Y2Mg2Ru in I4/mmm by r²SCAN → magnetic moment 0.00 Bohr magnetons per atom
Cs₂TlGaTe₄ in No. 15 by r²SCAN → magnetic moment 0.00 Bohr magnetons per atom
ordered InTe₀.₁₂₅S₀.₈₇₅ in No. 160 by HSE06 → theoretical Eg (with SOC) 1.56 eV
TlPrTe2 in R-3m by HSE06 (remark: 4f levels left out) → theoretical band gap 0.98 eV
K4Zn7Sn6Sb10 in P-4 by HSE06 → enthalpy of formation -0.23 eV atom⁻¹
Zr₄Mo₃Re₃Tc₂ in No. 123 by the Boltzmann equation for a metal (r²SCAN, scaled by Ziman's formula, with PBEsol's spin-orbit correction) → phonon-limited resistivity at 77 K from the Ziman formula (r2SCAN, including any spin-orbit correction) 2.64 uOhm cm
ZnPt₃O₆ in No. 65, temperature: 300 by Boltzmann equation in PET-MAD, on a structure that the potential relaxed and DFT didn't → MLIP-BTE ⟨κ_lat⟩ at 300 K 23.46 W m-1 K-1, lattice thermal conductivity (LTC) along the highest-LTC direction, MLFF-based BTE, 300 K 32.06 W m-1 K-1, lattice contribution to the thermal conductivity at 300 K, minimized over direction (Boltzmann equation, ML interatomic potential) 16.43 W m-1 K-1, lattice thermal conductivity anisotropy ratio κ_max/κ_min at 300 K (BTE, machine-learned potential) 1.95, isotopically pure mean κL at 300 K (MLIP, BTE) 23.90 W m-1 K-1, MLIP-BTE average phonon linewidth normalized by frequency at 300 K 1.30 %
RaPbO₃ in No. 221 by r²SCAN → enthalpy of formation -1.84 eV atom⁻¹
Pd2S in P42/nnm by r²SCAN → modulus of rigidity 21 GPa, modulus of elasticity 61 GPa
ordered Ge₀.₂₅Si₀.₇₅ in No. 166 by r²SCAN → density 3.14 g/cm³, energy relative to the most stable decomposition products 7 meV per atom, cohesive energy of the solid 4.46 eV atom⁻¹
ScCuAu(130) in No. 63 by r²SCAN+rVV10 → work function Φ 3.90 eV
Pr₂NiSn₄ in No. 62 by r²SCAN, from the optical spectrum → free-carrier plasma frequency ωp 2.94 eV
Mg₃H₂O₂ in No. 166 by HSE06 → theoretical Eg^dir 6.25 eV
CaScRuH₆ in No. 216 by r²SCAN → mean atomic volume 9.3 A^3/atom
Ag₂PdO₃ in No. 74 by r²SCAN → density 6.07 g/cm³, energy relative to the most stable decomposition products 226 meV per atom, cohesive energy of the solid 3.17 eV atom⁻¹
CaYC in R3m, spin-orbit: if heavy by phonons alone in r²SCAN, at 300 K → r2SCAN electron-phonon resistivity at 300 K, SOC-corrected where applicable 25.91 uOhm cm, r2SCAN electron mean free path at 300 K, including any spin-orbit correction 12.9 nm
Ba₄AgHgSnSb(011̄5) in No. 160 by r²SCAN+rVV10 → surface formation energy 0.62 J m-2
Si₁₃F₄₂ in No. 6 by r²SCAN with independent particles and HSE06's gap, at 589 nm → birefringence Δn at 589 nm for a photon energy below the direct gap 0.212, real part of the refractive index at 589 nm (provided the direct gap exceeds the photon energy) 1.37
NaCdBSe3 in Cc by r²SCAN+rVV10 → magnetic moment 0.00 Bohr magnetons per atom
Hf₂TiNbN₄ in No. 166 by r²SCAN → density 10.54 g/cm³, energy relative to the most stable decomposition products 74 meV per atom, cohesive energy of the solid 7.08 eV atom⁻¹, DOS at EF 0.37 per eV per atom
Ti3B4N in R-3m, spin-orbit: if heavy by phonons alone in r²SCAN, at 300 K → ρph(300 K) 21.70 uOhm cm, r2SCAN electron mean free path at 300 K, including any spin-orbit correction 6.5 nm
ScZr2 in R-3m by r²SCAN → magnetic moment 0.00 Bohr magnetons per atom
BeGaNS in P3m1 by r²SCAN → mean atomic volume 12.7 A^3/atom
Ta₄NiAl in No. 97 by r²SCAN → mean atomic volume 16.3 A^3/atom